formula	case	method	remark	quadrupole coupling C_Q of ¹⁷O [MHz]
low-density amorphous InGaZnO$_{4}$ (5.53 g/cm³)	O atom (bonded to 2 In and 1 Ga; 2.73 Å from the defect) at an O vacancy (charge +2; the missing O was bonded to 2 In and 1 Ga; nearest metals In at 2.2 Å, Ga at 2.3 Å, In at 2.4 Å, In at 3.3 Å and Ga at 3.6 Å)	HSE06 on r²SCAN geometries	such values missed their lab check; a learned potential made the glass	5.21